Computed values

With hybrid DFT (HSE06), we obtain for trigonal Ru3RhCo6 intermetallic (space group P3m1, No. 156) (+4.5% uniaxial strain along [1-100], other dimensions held) a computed E_gap of 0.00 eV. With DFT (PBEsol), we obtain for NbCr3C4 (space group Pm-3m) a computed E_gap of 0.00 eV. Calculations on rhombohedral Bi2AsTe (space group R-3m, No. 166) with TM yield a computed E_gap of 0.00 eV. With hybrid DFT (HSE06), we obtain for monoclinic Li2CdGeS3Se (space group Cm, No. 8) a computed E_gap of 3.01 eV. Calculations on SnCd2ZnSe4 (space group P1) with LC-ωPBE yield a computed E_gap of 5.57 eV. With hybrid DFT (HSE06), we obtain for Pb2Hg2ZnSe5 (space group I-4m2) (on the lattice of Cd2Hg2ZnSe5) a computed E_gap of 1.21 eV. Calculations on Ga2Al2PSb3 (space group C2) with HSEsol yield a computed E_gap of 1.37 eV. Calculations on monoclinic NiNb2S4Se2 (space group C2/m, No. 12) (+3.6% shear strain between [001] and [010]) with r2SCAN+rVV10 yield a computed E_gap of 0.00 eV. Calculations on U2Co3Al (space group P63/mmc) with hybrid DFT (HSE06) yield a computed E_gap of 0.00 eV. Calculations on trigonal Zr3Si5C8 (space group P3m1, No. 156) with DFT (r2SCAN) yield a computed E_gap of 1.05 eV. Calculations on monoclinic HfWO5 (hafnium tungsten oxide) (space group Pm, No. 6) with hybrid DFT (HSE06) yield a computed E_gap of 1.62 eV. Calculations on trigonal La2STeH2 (space group P-3m1, No. 164) (+3% uniaxial strain along [1-100], other dimensions held) with GW (G₀W₀@r2SCAN) yield a computed E_gap of 2.93 eV.